Q: What does r2SCAN give for MoFe3Ir12 (P4/mmm, no. 123)?
A: The ΔE_f is -0.16 eV/atom.